Within rVV10, monoclinic GaSnTe (C2/m) is found to have an atomic volume of 33.7 Å^3/atom.
A neutral H vacancy in YHBr2 (R3m) (28-atom cell, from the pure elements) was studied in r2SCAN+D3(BJ), where its formation energy equals 1.19 eV.
A substitutional gold impurity at the silver site (14-fold site) in hexagonal Ag4Zn3 (P6/mmm) (6.25% Au) was studied in DFT (PBEsol), where its N(E) within ~0.4 eV of EF equals 0.330 states/eV per atom.
A substitutional vanadium impurity (site 2 of 3) in open-framework Si (Si24) (Cmcm) (1 in 36) was studied in DFT (r2SCAN), where its M_tot per cell equals 1 μB and its largest single-site spin moment (m_max) equals 1.262 μB.
The (010) surface of Sc6Zn5Sn (Cmmm) (7.1 Å film) was studied in DFT (r2SCAN), where its surface energy σ equals 1.47 J/m^2.
Within sX-LDA, orthorhombic Cd2HgTe3(100) surface (Pmn21) (9.2 Å film) is found to have a calculated VBM–CBM gap of 1.57 eV.
Within vdW-DF2, cubic Pd8Al7Ga (Fd-3m) (far pair) is found to have a N(E) within ~0.4 eV of EF of 0.336 states/eV per atom.
Within DFT (PBEsol), a neutral palladium-on-iron antisite in tetragonal FePd3 (I4/mmm) (32-atom cell) is found to have an average outward displacement of the defect's nearest neighbors of 0.029 Å and a largest displacement magnitude among host-lattice atoms of 0.043 Å.
Within DFT (PBEsol), SnBiAs3S7 (Cm) (remark: doubtful: the cell and its end members may not have kept one structure) is found to have an energy relative to the composition-weighted average of SnBi4S7 and SnAs4S7 in their Cm forms of 0.238 meV/atom.
Within r2SCAN+rVV10, Co substituting for Ni (site 4 of 5) in PtNi7Ge8 (Cm) (1 in 14) is found to have a N(E) within ~0.4 eV of EF of 0.299 states/eV per atom.
Within DFT (r2SCAN), monoclinic Fe2Co3Ni4(100) surface (C2/m) (10.0 Å film) is found to have a magnetic moment of 1.62 Bohr magnetons per atom.
The (111) surface of K2Po (Fm-3m) (9.6 Å film) was studied in r2SCAN+D4, where its E_vac − E_VBM equals 3.63 eV.
The (111) surface of Cs2BiF6 (Fm-3m) (21.5 Å film) was studied in DFT (LDA), where its electron work function equals 5.97 eV.
Within DFT (r2SCAN), a substitutional gallium impurity at the germanium site in orthorhombic TiCoGe (Pnma) (1 in 8) is found to have a substitution energy E_sub of 0.54 eV.
Within HISS, hexagonal CrPdP(10-10) surface (P-62m) (5.5 Å film) is found to have a N(E) within ~0.2 eV of EF of 0.243 states/eV per atom, a spin polarization around the Fermi energy of 36.35 % and a largest single-site spin moment (m_max) of 3.718 μB.
monoclinic Zr3Zn4In2(110) surface (C2/m) (7.9 Å film) was studied in DFT (r2SCAN), where its electron work function equals 4.24 eV.
Within vdW-DF-C09, the (001) surface of Ti3Ta2C4 (C2/m) (13.0 Å film) is found to have a N(E) within ~0.2 eV of EF of 0.528 states/eV per atom.
tetragonal Ta3NbMn2Ru6 (I4mm) was studied in AM05, where its N(E) within ~0.4 eV of EF equals 0.679 states/eV per atom, its spin polarization around the Fermi energy equals 14.86 % and its largest single-site spin moment (m_max) equals 3.536 μB.
trigonal Ti6NO2(11-20) surface (P-31m) (5.1 Å film) was studied in MGGAC, where its electron work function equals 3.59 eV.
Within DFT (r2SCAN), a substitutional sulfur impurity at the oxygen site in infinite-layer CaCuO2 (1 in 16) is found to have a N(E) within ~0.4 eV of EF of 0.181 states/eV per atom.
A neutral vanadium-on-molybdenum antisite in trigonal V5Mo (P-3m1) (36-atom cell, V-rich) was studied in DFT (r2SCAN), where its formation energy equals -0.02 eV.
Within DFT (LDA), orthorhombic Ti2SiGe (Pmmm) is found to have a N(E) within ~0.4 eV of EF of 0.655 states/eV per atom.
Within DFT (r2SCAN), a substitutional vanadium impurity at the tungsten site (site 2 of 2) in orthorhombic W3MoO12 (Pmm2) (1 in 6) is found to have a calculated maximum gap around the Fermi energy of 0.726 eV and a calculated energy separation between the highest filled and lowest empty states of 0.000 eV.
A substitutional arsenic impurity at the phosphorus site in triclinic BaIr8P4 (P-1) (1 in 8) was studied in DFT (r2SCAN), where its substitution energy E_sub equals 1.02 eV.
Within r2SCAN+D3(BJ), rhombohedral MgY3N (R-3c) is found to have an E_form of -0.88 eV per atom.
Within DFT (r2SCAN), a neutral tellurium vacancy defect (site 3 of 9) in a sheet of Sc2Bi2Sb2Te9 (30-atom cell) is found to have a vertical distance between the top and bottom atoms of 7.637 Å, an average outward displacement of the defect's nearest neighbors of -0.053 Å and a largest displacement magnitude among host-lattice atoms of 0.210 Å.
A substitutional lead impurity at the indium site in rhombohedral ScCd3InO6 (R3m) (1 in 4) was studied in hybrid DFT (HSE06) (remark: doubtful: it includes the strain energy of another functional's geometry), where its substitution energy E_sub equals 1.97 eV.
tetragonal Ta4NbC4(001) surface (I4/m) (4.4 Å film) was studied in HISS+SOC, where its N(E) within ~0.2 eV of EF equals 0.408 states/eV per atom.
orthorhombic TaWMo2(010) surface (Imm2) (9.0 Å film) was studied in r2SCAN+SOC (remark: doubtful: it includes the strain energy of another functional's geometry), where its surface energy σ equals 3.13 J/m^2.
A two-dimensional crystal of Ge2Si10H3 was studied in DFT (PBEsol), where its electron affinity equals 3.84 eV.
tetragonal BaSr2Fe2O6 (I4/mmm) was studied in PET-OMat-S (machine-learned potential) (remark: not the ground state), where its elastic stiffness c44 equals 51.04 GPa, its Poisson's ratio (Hill) equals 0.290, its polycrystalline longitudinal elastic wave velocity vl equals 5.676 km s⁻¹, its vt (polycrystal) equals 3.085 km s⁻¹ and its Debye temperature derived from elastic moduli equals 414.2 K.
Within r2SCAN+SOC, orthorhombic Sc4P3S (Cmmm) is found to have a N(E) within ~0.4 eV of EF of 0.238 states/eV per atom.